Simulation summary

crystal, space group, case, method, remark, electron effective mass [m0], experiment
FeC4O4, Ibam, on the lattice of RuC4O4, rev-vdW-DF2, doubtful, 6.94, -
tantala (Ta₂O₅), C2/m, -, HSE, -, 0.72, -
tetrafluorosilane (SiF₄), C2/c, on the lattice of GeF4, HSE06+D3, -, 0.65, -
brookite titania, Pbca, +2.25% shear strain between [010] and [001], DFT-LDA, -, 1.30, "unstrained TiO2 (anatase, I41/amd): electron mass 1 m_e (approximate)"
nickel selenite (NiSeO₃), Pnma, "-4.5% biaxial strain in the (001) plane, other dimensions held", r2SCAN+rVV10, not the ground state; doubtful, 2.19, -
CsScS2, P63/mmc, -, WC, -, 0.54, -
ordered Ge₀.₄Si₀.₆, Imma, +2% biaxial strain in the (010) plane, GGA-PBEsol, doubtful: the gap is so narrow that the bands may be inverted, 0.27, -
CdZn5S4Te2, R3, -, GGA-PBEsol, -, 0.14, -
RaAs₂O₆, P3̄1m, "+2.4% uniaxial strain along [1-100], other dimensions held", HSE, -, 0.40, -
C₅FeO₅, C2/c, at 0.5 GPa, rVV10, -, 4.51, -
AgSi₂AsP₂, Cc, -, r²SCAN, -, 0.28, -
C₂₀H₂₀S₂, P1̄, -, HSE06+D3(BJ), doubtful, 2.40, -
Ba₂LuBiO₆, C2/m, -, r²SCAN, -, 0.37, -
Zn2SnSe4, I-4, -, GGA-PBEsol, -, 0.10, -
Ca₃SeTe₂, P3̄m1, on the lattice of Ca3STe2, M06-SX, -, 0.33, -
Ge₂H₁₂B₂N₂, P2₁/c, -, HSE, -, 0.70, -
Be₄ZnS₅, I4̄m2, -, r²SCAN, doubtful, 0.43, -
YLuSi₂O₇, C2, on the lattice of YLuGe2O7, r²SCAN, -, 0.48, -
MgPdO₃, P6₃/mmc, -, GGA-PBEsol, -, 1.59, -
h-BN, P63/mmc, "-3.6% uniaxial strain along [1-100], other dimensions held", DFT-LDA, -, 0.51, -
KTlZn₂As₂, P3̄m1, -, r²SCAN, -, 0.33, -
ordered Si₀.₅Sn₀.₅, P3m1, -, r²SCAN, -, 0.14, -
Cs₂InH₅, P4/mmm, -, r²SCAN, -, 0.42, -
ordered MgSe₀.₅S₀.₅, P4̄m2, "-3% uniaxial strain along [100], other dimensions held", r²SCAN, -, 0.29, -